Computed values

DFT-r2SCAN gives Si7P3H13 (space group P1) a heat of formation of 0.0 eV/atom.
r²SCAN+U predicts that manganous fluoride (MnF₂) (space group Fd3̄m) has a heat of formation of -2.7 eV/atom. As measured, MnF2 (P42/mnm) has a formation enthalpy of -803 kJ/mol (298 K).
r²SCANh gives TlLi₃O₂ (space group R3̄m) a heat of formation of -1.6 eV/atom.
DFT-r2SCAN predicts that Ir₂RhCo (space group P4/mmm) has a heat of formation of 0.0 eV/atom.
r²SCAN+rVV10 predicts that chalcopyrite cadmium silicon diarsenide has a heat of formation of -0.2 eV/atom. Measurements on it find a formation enthalpy of -74.5 kJ/mol.
HSEsol gives thallium lead triiodide (TlPbI₃) (space group Cmcm) a heat of formation of -0.7 eV/atom.
DFT-r2SCAN predicts that Ru₂RbP₂ (space group I4/mmm) has a heat of formation of -0.7 eV/atom.
r²SCAN+rVV10 gives Zr₂Te₃Cl₄ (space group P1) a heat of formation of -1.5 eV/atom.
DFT-r2SCAN predicts that PdCs₂I₃Br₃ (space group P4/mmm) has a heat of formation of -1.1 eV/atom.
DFT-r2SCAN gives GaZn₃K₂As₄ (space group C222) a heat of formation of -0.5 eV/atom.
DFT-r2SCAN gives AlCuNi (space group P3̄m1) a heat of formation of -0.4 eV/atom.
DFT-r2SCAN predicts that dititanium monoxide (Ti₂O) (space group I4₁/amd) has a heat of formation of -1.9 eV/atom.
PBE0 gives ordered Sr₀.₅Ca₀.₅HfO₃ (space group Imm2) a heat of formation of -3.5 eV/atom.
DFT-r2SCAN gives dipotassium hexafluorostannate (K₂SnF₆) (space group P2₁/c) a heat of formation of -3.0 eV/atom.
DFT-r2SCAN predicts that Cu₂PbSr₂O₅ (space group Cm) has a heat of formation of -1.8 eV/atom.
r²SCAN+U gives hexagonal FeNaCs₂F₆ a heat of formation of -3.0 eV/atom.